Formula; Case; Method; Remark; Result
surface dissociation step N2H4(ad) → 2 NH2(ad) on iridium(111); -; harmonic transition-state theory on r2SCAN+rVV10//rev-vdW-DF2; the same calculation in rev-vdW-DF2 missed its lab check on barriers; "log10 of the rate constant of the forward reaction in s⁻¹ at 200 °C 10.1; log10 of the rate constant of the forward reaction in s⁻¹ at 300 °C 10.6; log10 of the rate constant of the forward reaction in s⁻¹ at 400 °C 10.9; log₁₀(k_−1/s⁻¹), reverse step, per site with θ = 1 for each reacting adsorbate, T = 300 °C -0.5; log10 of the reactive sticking coefficient at 300 °C 0.0"
the reaction MoO2I* → MoOI* + O* on Si-terminated tetragonal MoSi2(112); -; harmonic transition-state theory on r2SCAN+rVV10//rev-vdW-DF2; "the same calculation in rev-vdW-DF2 missed its lab check on barriers; the surface itself rearranges; only an estimate, as no saddle converged"; "log10 of the rate constant of the forward reaction in s⁻¹ at 200 °C 5.7; log10 of the rate constant of the forward reaction in s⁻¹ at 300 °C 6.9; log10 of the rate constant of the forward reaction in s⁻¹ at 400 °C 7.8"
reaction hfac* + O* → CF3C(O)CC(CF3)O* + OH* on Ru(0001); hfac: hexafluoroacetylacetonate; harmonic transition-state theory on rev-vdW-DF2; "this method missed its lab check on barriers; a much lower path may exist"; "log10 k_fwd (s⁻¹ per site, unit coverages) at 200 °C -5.4; log10 k_fwd (s⁻¹ per site, unit coverages) at 300 °C -2.0; log10 k_fwd (s⁻¹ per site, unit coverages) at 400 °C 0.4; log₁₀(k_−1/s⁻¹), reverse step, per site with θ = 1 for each reacting adsorbate, T = 300 °C 3.1"
reaction CHCHCH* → C2H2* + CH* on Si-terminated MnP-type RhSi(011) (axes b < a < c); -; harmonic transition-state theory on r2SCAN+rVV10//rev-vdW-DF2; the same calculation in rev-vdW-DF2 missed its lab check on barriers; "log10 of the rate constant of the forward reaction in s⁻¹ at 200 °C -10.0; log10 of the rate constant of the forward reaction in s⁻¹ at 300 °C -6.0; log10 of the rate constant of the forward reaction in s⁻¹ at 400 °C -3.2; log₁₀(k_−1/s⁻¹), reverse step, per site with θ = 1 for each reacting adsorbate, T = 300 °C 3.9"
PF* dissociation to F* and P* on the Al/Ni-terminated NiAl(110) surface; -; harmonic transition-state theory on optB88-vdW//rev-vdW-DF2; "the same calculation in rev-vdW-DF2 missed its lab check on barriers; the saddle is mainly another motion than the bond's breaking"; "log10 of the rate constant of the forward reaction in s⁻¹ at 200 °C 7.4; log10 of the rate constant of the forward reaction in s⁻¹ at 300 °C 8.4; log10 of the rate constant of the forward reaction in s⁻¹ at 400 °C 9.0; log₁₀(k_−1/s⁻¹), reverse step, per site with θ = 1 for each reacting adsorbate, T = 300 °C 0.8"
the reaction SiClN(CH3)2* → N(CH3)2* + SiCl* on Si-terminated TaSi2(10-12); -; harmonic transition-state theory on RPBE//rev-vdW-DF2; -; "log10 of the rate constant of the forward reaction in s⁻¹ at 200 °C 10.2; log10 of the rate constant of the forward reaction in s⁻¹ at 300 °C 10.7; log10 of the rate constant of the forward reaction in s⁻¹ at 400 °C 11.1; log₁₀(k_−1/s⁻¹), reverse step, per site with θ = 1 for each reacting adsorbate, T = 300 °C 8.5"
CHC* dissociation into CH* and C* on the Ru/Si-terminated (110) surface of CsCl-type RuSi; -; harmonic transition-state theory on r2SCAN+rVV10//rev-vdW-DF2; "the same calculation in rev-vdW-DF2 missed its lab check on barriers; a much lower path may exist"; "log10 of the rate constant of the forward reaction in s⁻¹ at 200 °C -3.4; log10 of the rate constant of the forward reaction in s⁻¹ at 300 °C -0.6; log10 of the rate constant of the forward reaction in s⁻¹ at 400 °C 1.4; log₁₀(k_−1/s⁻¹), reverse step, per site with θ = 1 for each reacting adsorbate, T = 300 °C 3.7"
reaction Rh(acac)(cod)* + H* → Rh(cod)* + Hacac* on Rh(111) precovered with 10.2 H per nm²; 1.57 nm² cell, Hacac: acetylacetone (enol), acac: acetylacetonate, cod: 1,5-cyclooctadiene; harmonic transition-state theory on RPBE//rev-vdW-DF2; "the barrier may be too low, as DFT didn't follow the whole path; DFT didn't follow the whole path; may be too fast, as any rise to the separated fragments isn't counted"; "log10 k_fwd (s⁻¹ per site, unit coverages) at 200 °C 2.9; log10 k_fwd (s⁻¹ per site, unit coverages) at 300 °C 4.9; log10 k_fwd (s⁻¹ per site, unit coverages) at 400 °C 6.4"
reaction Ti(N(CH3)2)2Cl2* → Ti(N(CH3)2)Cl2* + N(CH3)2* on Al-terminated γ-TiAl(110); -; harmonic transition-state theory on r2SCAN+rVV10//rev-vdW-DF2; "the same calculation in rev-vdW-DF2 missed its lab check on barriers; the slab's lower magnetic state isn't used"; "log10 of the rate constant of the forward reaction in s⁻¹ at 200 °C 6.1; log10 of the rate constant of the forward reaction in s⁻¹ at 300 °C 7.4; log10 of the rate constant of the forward reaction in s⁻¹ at 400 °C 8.4; log₁₀(k_−1/s⁻¹), reverse step, per site with θ = 1 for each reacting adsorbate, T = 300 °C 6.3; log10 of the reactive sticking coefficient at 300 °C 0.0"
reaction Co(iPr-amd)2* + H* → Co(iPr-amd)* + HiPr-amd* on Si-terminated CoSi2(111); HiPr-amd: N,N'-diisopropylacetamidine, iPr-amd: N,N'-diisopropylacetamidinate; harmonic transition-state theory on r2SCAN+rVV10//rev-vdW-DF2; "the same calculation in rev-vdW-DF2 missed its lab check on barriers; the path may rise further; the barrier may be far too high, as the path may not begin at the reactant's lowest pose; only an estimate, as no saddle converged"; "log10 k_fwd (s⁻¹ per site, unit coverages) at 200 °C -3.2; log10 k_fwd (s⁻¹ per site, unit coverages) at 300 °C -0.1; log10 k_fwd (s⁻¹ per site, unit coverages) at 400 °C 2.1; log₁₀(k_−1/s⁻¹), reverse step, per site with θ = 1 for each reacting adsorbate, T = 300 °C -16.4"
reaction Mo(C6H6)2* + O* → Mo(cyclo[CCHCHCHCHCH])(C6H6)* + OH* on Mo(110) precovered with 9.1 O per nm²; slab cell with a surface area of 1.75 nm²; harmonic transition-state theory on r2SCAN+rVV10//rev-vdW-DF2; "the same calculation in rev-vdW-DF2 missed its lab check on clean surfaces' barriers; the barrier may be far too high, as the path may not begin at the reactant's lowest pose; may be too fast, as any rise to the separated fragments isn't counted"; "log10 k_fwd (s⁻¹ per site, unit coverages) at 200 °C -8.3; log10 k_fwd (s⁻¹ per site, unit coverages) at 300 °C -4.6; log10 k_fwd (s⁻¹ per site, unit coverages) at 400 °C -2.0"
CH2CH(ads) → CH2C(ads) + H(ads) on Si-terminated NbSi2(10-12); -; harmonic transition-state theory on rev-vdW-DF2; "this method missed its lab check on barriers; the barrier may be far too high, as the path may not begin at the reactant's lowest pose"; "log10 of the rate constant of the forward reaction in s⁻¹ at 200 °C 6.4; log10 of the rate constant of the forward reaction in s⁻¹ at 300 °C 7.6; log10 of the rate constant of the forward reaction in s⁻¹ at 400 °C 8.4; log₁₀(k_−1/s⁻¹), reverse step, per site with θ = 1 for each reacting adsorbate, T = 300 °C 5.7"